Computed values

Compound & Space group & Theory & Net magnetic moment [μB per atom] \\
\hline
CuPt-ordered InAlP2 & - & r²SCAN+rVV10 & 0.00 \\
BaPt2Zn2 & I4/mmm, no. 139 & DFT (PBEsol) & 0.00 \\
PbMgO3 & R-3 & HSE06 hybrid DFT & 0.00 \\
KBaNbO4 & Cm, no. 8 & r2SCAN meta-GGA & 0.00 \\
K2O2 & Cmce & HSE06 hybrid DFT & 0.00 \\
AgMoO2(AsO4) & P212121 & r2SCAN meta-GGA & 0.00 \\
NaPtH2 & R-3m, no. 166 & r2SCAN meta-GGA & 0.00 \\
MgIr3B4 & P63/m, no. 176 & r²SCAN+rVV10 & 0.00 \\
Ba3SiS & Pm-3m & r2SCAN meta-GGA & 0.00 \\
Ca2Mg12Sn7 & P-6, no. 174 & r2SCAN meta-GGA & 0.00 \\
NbPO5 & P1, no. 1 & r2SCAN meta-GGA & 0.00 \\
Pb4ZnTe5 & P3m1, no. 156 & r2SCAN meta-GGA & 0.00 \\
K2BaO2 & P-3m1, no. 164 & r²SCAN+rVV10 & 0.00 \\
SnNbCl7 & Cm, no. 8 & r²SCAN+rVV10 & 0.00 \\
BaPd2P4 & I4/mmm, no. 139 & r²SCAN+rVV10 & 0.00 \\
MgZrS2 & P4/mmm, no. 123 & DFT (PBEsol) & 0.00 \\